According to GFN1-xTB (tight binding), B4N3P (Pmm2) (remark: without LO-TO splitting) has a highest optical phonon frequency at Γ of 1496 cm⁻¹.